When pyrrole adsorbed on amorphous SiO2 with 4.1 F per nm² (undissociated, 0.69 molecules/nm²) is calculated with r2SCAN+rVV10 (remark: one small patch, and a learned potential made the glass; the surface is metastable, as it has a lower form), the deformation energy of the surface is 0.04 eV, the deformation energy of the adsorbate is 0.01 eV, the interaction energy of the deformed adsorbate and surface is -0.55 eV and the nonlocal dispersion term of the adsorption energy is -0.29 eV.
We ran r2SCAN meta-GGA on interstitial O in amorphous InGaZnO4 of low density (4.75 g/cm³) (at a site where it rests at charge 0 as a peroxide ion, with O bonded to Zn at 1.92 Å, In at 2.20 Å, and O bonded to In at 2.14 Å, In at 2.31 Å, Fermi level at the conduction band minimum, against ½O2) (remark: a learned potential made the glass; not checked against measurements, and a related check on crystals missed; one site in one model) and found that its formation energy (charge -2) is -0.76 eV.
When a surface Hf atom (bonded to 6 O, and to F of the adsorbate; 1.7 Å below the adsorbate-free surface's top heavy atom; one of 2 alike) beside reacted ClF3 (split into ClF2 (on Hf) and F (on Hf)) on hydroxyl-covered monoclinic HfO₂(-111) with OH densities of 2.3 nm⁻² (terminal) and 2.3 nm⁻² (bridging) (0.76 nm⁻² coverage) is calculated with r2SCAN+rVV10 (remark: other products may be lower), the shortest bond length Hf-O is 2.10 Å, the longest bond length Hf-O is 2.34 Å and the bond length Hf-F (to the adsorbate) is 2.02 Å.
When an O atom (bonded to H and C, and to Ru of the surface; donating an H bond to O) of intact adsorbed tBuOH on 0.25 ML O(hcp)/Ru(0001)-(2×2) (0.99 nm⁻² coverage) is calculated with r2SCAN on r2SCAN+rVV10 geometries, the Bader charge of O (ground state) is -1.20 e, the Bader charge of O (with the core hole, counting its charge) is -0.79 e and the adsorbate's gain of Bader electrons with the core hole (which overstates the charge transfer) is 0.29.